With DFT-r2SCAN, we obtain for boron in an interstitial position (B_i) in keatite (SiO2) (P43212, no. 96) a relaxation volume of one B interstitial of 11.7 Å^3 and a change in total cell magnetisation on addition of one boron atom of 1 Bohr magnetons.